Simulation summary

## CoFeMoTaSi2 (Pmn21, orthorhombic), (120) surface
r2SCAN results
adsorption energy of whole N2 in r2SCAN: -0.75 eV